First-principles data

AlSi6C6NH [P-3m1], orbitals: Al C H N Si by r2SCAN+rVV10 → proportion of nitrogen s states at the top of the valence band of a free-standing single layer 0.00 %, proportion of nitrogen p states at the top of the valence band of a free-standing single layer 0.00 %, proportion of silicon s states at the top of the valence band of a free-standing single layer 3 %, proportion of silicon p states at the top of the valence band of a free-standing single layer 32 %, Al s-orbital character of the CBM in the freestanding monolayer 2 %, proportion of aluminum p states at the bottom of the conduction band of a free-standing single layer 1 %